formula  case  functional  remark  ¹⁷O quadrupole coupling constant (C_Q) [MHz]  EFG asymmetry parameter η
low-density a-InGaZnO4 model with ρ = 5.53 g·cm⁻³  O atom (of a hydroxyl; neighbours Ga at 1.92 Å (which has 5 O), Zn at 2.09 Å (4 O), Zn at 2.13 Å (4 O); H at 0.979 Å; 0.98 Å from the defect) at interstitial H (charge +1; as a hydroxyl; nearest metals Zn at 2.4 Å, Zn at 2.4 Å, Zn at 2.4 Å, Ga at 2.4 Å and In at 2.7 Å)  LAK on r²SCAN geometries  such values missed their lab check; a learned potential made the glass  -6.53  0.50